PBEsol on HSE06 bands + spin-orbit coupling gives rock-salt CaTe (space group Fm-3m) an electron mobility (directional average, 300 K) of 93.77 cm²/(V s) and a μp at room temperature (isotropic average) of 77.67 cm²/(V s).
Experimentally, CdTe (F-43m) has an electron mobility of 1000 cm²/(V s) (zincblende, 300 K) and a hole mobility of 100 cm²/(V s) (zinc blende, approximate). PBEsol on HSE06 bands + spin-orbit coupling predicts that CdTe has an electron mobility (directional average, 300 K) of 1286 cm²/(V s), an electron mobility parallel to the applied stress at room temperature of 1286 cm²/(V s), an average μe perpendicular to the stress direction at room temperature of 1286 cm²/(V s), a μp at room temperature (isotropic average) of 101.0 cm²/(V s), a longitudinal hole mobility μh (along the stress, T = 300 K) of 101.0 cm²/(V s) and an average μh normal to the stress axis at room temperature of 101.0 cm²/(V s).
When unstrained BP (sphalerite, F-43m) is measured, the hole mobility is 70 cm²/(V s) (300 K, low-temperature form). When unstrained BP (zincblende, F-43m) is measured, the electron mobility is 120 cm²/(V s) (300 K, drift mobility). PBEsol on HSE06 bands + spin-orbit coupling predicts that c-BP (uniaxially strained by -2% along [111]) has an electron mobility (directional average, 300 K) of 875.3 cm²/(V s), an electron mobility parallel to the applied stress at room temperature of 658.8 cm²/(V s), an average μe perpendicular to the stress direction at room temperature of 983.6 cm²/(V s), a μp at room temperature (isotropic average) of 3370 cm²/(V s), a longitudinal hole mobility μh (along the stress, T = 300 K) of 6901 cm²/(V s) and an average μh normal to the stress axis at room temperature of 1604 cm²/(V s).
PBEsol on HSE06 bands + spin-orbit coupling predicts that rutile GeO2 (at p = 3 GPa) has an electron mobility (directional average, 300 K) of 394.8 cm²/(V s), an ab-plane electron mobility μe at room temperature of 345.3 cm²/(V s) and an electron mobility along the c axis at room temperature of 493.8 cm²/(V s).
PBEsol on HSE06 bands + spin-orbit coupling gives antifluorite K2Se (space group Fm-3m) (at 2 GPa) an electron mobility (directional average, 300 K) of 68.11 cm²/(V s).
PBEsol on HSE06 bands + spin-orbit coupling gives AlBNAs (space group R3m) an electron mobility (directional average, 300 K) of 391.9 cm²/(V s), an ab-plane electron mobility μe at room temperature of 369.4 cm²/(V s), an electron mobility along the c axis at room temperature of 437.1 cm²/(V s), an electron mobility parallel to the applied stress at room temperature of 437.1 cm²/(V s) and an average μe perpendicular to the stress direction at room temperature of 369.4 cm²/(V s).
Experiment gives ZnSe (F-43m) a hole mobility of 28 cm²/(V s) (300 K, undoped). Experiment gives unstrained ZnSe (F-43m) an electron mobility of 540 cm²/(V s) (300 K, drift mobility, purest material). PBEsol on HSE06 bands + spin-orbit coupling predicts that ZnSe (+1% (110) biaxial strain) has an electron mobility (directional average, 300 K) of 777.0 cm²/(V s), an average electron mobility in the strained plane at room temperature of 780.4 cm²/(V s), a μe at room temperature (⊥ strained plane) of 770.2 cm²/(V s), a μp at room temperature (isotropic average) of 89.93 cm²/(V s), a mean in-plane hole mobility at room temperature (plane of strain) of 60.02 cm²/(V s) and a hole mobility perpendicular to the strained plane at room temperature of 149.7 cm²/(V s).
PBEsol on HSE06 bands + spin-orbit coupling gives Mg2ZnO3 (space group I4/mmm) (+1.5% (001) biaxial strain) an electron mobility (directional average, 300 K) of 233.7 cm²/(V s), an average electron mobility in the strained plane at room temperature of 234.5 cm²/(V s) and a μe at room temperature (⊥ strained plane) of 232.1 cm²/(V s).
As measured, unstrained ZnTe (zinc blende, F-43m) has a hole mobility of 100 cm²/(V s) (approximate). As measured, unstrained ZnTe (zincblende, F-43m) has an electron mobility of 340 cm²/(V s) (300 K, intrinsic). PBEsol on HSE06 bands + spin-orbit coupling gives ZnTe (-1.5% (110) biaxial strain) an electron mobility (directional average, 300 K) of 1473 cm²/(V s), an average electron mobility in the strained plane at room temperature of 1448 cm²/(V s), a μe at room temperature (⊥ strained plane) of 1524 cm²/(V s), a μp at room temperature (isotropic average) of 279.5 cm²/(V s), a mean in-plane hole mobility at room temperature (plane of strain) of 347.2 cm²/(V s) and a hole mobility perpendicular to the strained plane at room temperature of 143.9 cm²/(V s).
PBEsol on HSE06 bands + spin-orbit coupling predicts that AlBP2 (space group R3m) (uniaxially strained by -0.8% along [0001]) (remark: doubtful) has an electron mobility (directional average, 300 K) of 491.4 cm²/(V s), an electron mobility parallel to the applied stress at room temperature of 603.9 cm²/(V s), a μp at room temperature (isotropic average) of 274.2 cm²/(V s), a longitudinal hole mobility μh (along the stress, T = 300 K) of 89.08 cm²/(V s) and an average μh normal to the stress axis at room temperature of 366.8 cm²/(V s).
Experiment gives SiC (F-43m) an electron mobility of 1000 cm²/(V s) (3C, low field) and a hole mobility of 0.004 m²/(V s), or 40 cm²/(V s) (3C, 300 K). PBEsol on HSE06 bands + spin-orbit coupling gives 3C-SiC (space group F-43m) an electron mobility (directional average, 300 K) of 2043 cm²/(V s) and a μp at room temperature (isotropic average) of 169.3 cm²/(V s).
In experiments on GaSb (F-43m), the electron mobility is 0.5 m²/(V s) (zinc blende, 298 K) and the hole mobility is 1400 cm²/(V s) (cubic, 300 K). PBEsol on HSE06 bands + spin-orbit coupling gives GaSb an electron mobility (directional average, 300 K) of 36400 cm²/(V s) and a μp at room temperature (isotropic average) of 918.9 cm²/(V s).
In the lab, unstrained AlN (P63mc) shows an electron mobility of 426 cm²/(V s). In the lab, unstrained AlN (wurtzite, P63mc) shows a hole mobility of 14 cm²/(V s) (300 K, intrinsic). PBEsol on HSE06 bands + spin-orbit coupling gives AlN (+2% (0001) biaxial strain) an electron mobility (directional average, 300 K) of 708.5 cm²/(V s), an average electron mobility in the strained plane at room temperature of 852.1 cm²/(V s), a μe at room temperature (⊥ strained plane) of 421.1 cm²/(V s), a μp at room temperature (isotropic average) of 81.44 cm²/(V s), a mean in-plane hole mobility at room temperature (plane of strain) of 39.54 cm²/(V s) and a hole mobility perpendicular to the strained plane at room temperature of 165.2 cm²/(V s).
PBEsol on HSE06 bands + spin-orbit coupling gives zinc-blende BeSe (space group F-43m) (-1.2% uniaxial strain along [110]) an electron mobility (directional average, 300 K) of 594.5 cm²/(V s), an electron mobility parallel to the applied stress at room temperature of 519.3 cm²/(V s), an average μe perpendicular to the stress direction at room temperature of 632.1 cm²/(V s), a μp at room temperature (isotropic average) of 372.9 cm²/(V s), a longitudinal hole mobility μh (along the stress, T = 300 K) of 622.9 cm²/(V s) and an average μh normal to the stress axis at room temperature of 247.9 cm²/(V s).
In experiments on unstrained SnO2 (P42/mnm), the electron mobility is 250 cm²/(V s) (bulk, approximate value). PBEsol on HSE06 bands + spin-orbit coupling predicts that cassiterite (SnO2) (+0.75% (001) biaxial strain) has an electron mobility (directional average, 300 K) of 343.4 cm²/(V s), an average electron mobility in the strained plane at room temperature of 294.5 cm²/(V s) and a μe at room temperature (⊥ strained plane) of 441.2 cm²/(V s).
PBEsol on HSE06 bands + spin-orbit coupling predicts that MgZnO2 (space group P4/mmm) (-1.2% (001) biaxial strain) has an electron mobility (directional average, 300 K) of 311.6 cm²/(V s), an average electron mobility in the strained plane at room temperature of 319.8 cm²/(V s) and a μe at room temperature (⊥ strained plane) of 295.1 cm²/(V s).